Formula & Symmetry & Case & Functional & Remark & Result & experimental value \\
\hline
zinc germanium nitride & P3m1 & lattice fixed to that of ZnSnN2 & DFT-PBEsol & - & average nearest-neighbour interatomic distance 1.951 angstrom; Ge-site bond length averaged over the 4 nearest neighbours 2.022 angstrom & - \\
MoHf3N2 & Amm2 & - & DFT-PBE & - & lattice parameter a 3.222 angstrom; b 7.529 angstrom; c-axis length 7.243 angstrom; mass density 12.46 g cm⁻³; average nearest-neighbour interatomic distance 2.151 angstrom; shortest Hf–neighbor distance in the first coordination shell 2.168 angstrom & - \\
AlSc4YN6 & P4mm & (001) biaxial strain, ε∥ = +2%, ε⊥ = 0 & DFT-PBEsol & - & strain energy per atom 12.23 meV per atom; avg. in-plane stress (+ = tension) 8.502 GPa & - \\
Al2GaPAs2 & P3m1 & +2% biaxial strain parallel to (0001) & PET-OMat-S (machine-learned potential) & - & mean atomic volume 23.4 Å^3/atom & - \\
ZnHgMg2O4 & P4mm & - & DFT-PBEsol & - & mean atomic volume 11.3 Å^3/atom & - \\
Al2Ti & Immm & - & MACE-MPA-0 (machine-learned potential) & doubtful: it relaxed to a cell whose proportions differ from the given one's by over 8% & formation energy per atom -0.24 eV atom⁻¹ & - \\
Mn3CaO7 & R-3 & - & DFT-r2SCAN & - & largest atomic spin magnetic moment 2.930 Bohr magnetons & - \\
NaLiSbNbS6 & R3 & - & DFT-PBE & doubtful & orientationally averaged effective hole mass (harmonic average) 0.540 m0 & - \\
thallous chloride & Fm-3m & - & r2SCAN+SOC & - & speed of sound (longitudinal, polycrystalline) 2.274 km/s; polycrystalline transverse sound velocity 1.058 km/s; ΘD (elastic) 110.5 K & TlCl (CsCl type, Pm-3m): longitudinal speed of sound = 2.276 km/s (300 K, Hill average from single-crystal constants, ultrasonic pulse), transverse speed of sound = 1.147 km/s (300 K, Hill average from single-crystal constants, ultrasonic pulse); TlCl (cubic, Pm-3m): Debye temperature = 126 K (single crystal) \\
cobalt dichloride & - & nanosheet & DFT (LDA) & - & largest atomic spin magnetic moment 2.381 Bohr magnetons & - \\
Ag5LiF6 & P-3m1 & - & DFT-PBEsol & doubtful: it includes the strain energy of another functional's geometry & formation energy per atom -1.17 eV atom⁻¹ & - \\
MgCdZnO3 & P3m1 & -3% biaxial strain in the (0001) plane & PET-OMat-S (machine-learned potential) & - & strain energy per atom 17.96 meV per atom; avg. in-plane stress (+ = tension) -8.893 GPa & - \\